Calculated properties

PBEsol run on trigonal Ca2CN2H2 [P-3m1, trigonal], with the lattice vectors of Sr2CN2H2 finished: CBM effective mass = 0.94 m0
r²SCAN run on B7N3P3As [Imm2], +0.8% uniaxial strain along [001] finished: maximum distance from B to its first-shell neighbors = 1.967 Å, strain averaged over the two transverse directions = -0.155 %